We ran transition-state theory on HSE06-D3(BJ)//r²SCAN+rVV10 with a ωB97M-V cluster correction on the reaction O-H* + O-Mg(C5H5)* → (O)2Mg* + CpH (later ligand exchange; following O-H* + MgCp2 → O-Mg(C5H5)* + CpH; the grafted Mg is bonded to one O and one OH of the surface) on α-cristobalite SiO2(101) with 4.9 single silanols per nm² (1.63 nm² cell) (remark: r2SCAN+rVV10 missed its lab check on barriers; a lower path may exist; may be largely strain; the products lie above the transition state) and found that its log10 of the first-order rate constant for barrier crossing in 1/s at 100 °C is 8.5, its log10 of the first-order rate constant for barrier crossing in 1/s at 200 °C is 9.4, its log10 of the first-order rate constant for barrier crossing in 1/s at 300 °C is 9.9 and its log10 of the first-order rate constant for barrier crossing in 1/s at 400 °C is 10.3.